Computed values

PBEsol predicts that Ag5Ge (C2/m, No. 12) has an average first-shell bond length around the Ag site of 2.947 Å. PBEsol predicts that Ag2C2N2SeS (Pm, No. 6) has an average first-shell bond length around the Ag site of 2.152 Å.